DFT results

Within r2SCAN with HSE06 band edges, Asᵢ in anti-bixbyite Mg₃As₂ (growth conditions most conducive to defect formation) (remark: further charges may be stable) is found to have an E_f(q = +3, E_F = E_VBM) of 0.28 eV, an E_f(q = +2, E_F = E_VBM) of 0.71 eV, an E_f(q = +1, E_F = E_VBM) of 1.22 eV, an E_f(q = 0, E_F = E_VBM) of 1.83 eV, an E_f(q = -1, E_F = E_VBM) of 2.94 eV and an E_f(q = -2, E_F = E_VBM) of 5.92 eV. The (100) surface plane of cubic quadruple perovskite Mn₇SrO₁₂ (outermost layer 4 O, subsurface 4 Mn) was studied in DFT (r2SCAN), where its work function equals 5.9 eV. N(Te) in AgLaCaTe₃ (#11) (Wyckoff 2e, x = 0.58, y = 0.25, z = 0.34) was studied in DD-RSH-CAM, where its trap level E_t − E_v (+/−) equals 0.33 eV and its trap depth E_c − E_t (+/−) equals 1.05 eV. Within r2SCAN+rVV10, the (221) surface plane of cubic CsGeBr₃ (outermost layer GeBr₂, subsurface CsBr and, on the other side, outermost layer CsBr, subsurface GeBr₂) is found to have a mean direction-averaged surface stress (tensile positive) of -0.1 N/m. Within DFT (r2SCAN), Sr2MgOsO6 (I4/m) is found to have a total magnetic moment per atom of 0.2 μB/atom. Oᵢ in tetragonal TiPbO₃ was studied in r2SCAN with HSE06 band edges (remark: further charges may be stable), where its trap level E_t − E_v (0/2−) equals 1.20 eV and its trap depth E_c − E_t (0/2−) equals 1.86 eV. The (010) surface plane of Sn₂Cr (#70) (outermost layer a half layer of Cr₂Sn₂, subsurface Sn, Sn, Cr₂Sn₂ and Sn) was studied in DFT (r2SCAN), where its shift of the outer Cr atoms toward the vacuum, relative to the slab midplane equals -0.14 angstrom and its shift of the outer Sn atoms toward the vacuum, relative to the slab midplane equals 0.05 angstrom. Within hybrid DFT (HSE06), the (010) surface plane of ZrAsO₄F (#12) (outermost layer O, subsurface ZrAsO₂F, from the bulk band edges) is found to have an ionisation energy of 10.1 eV.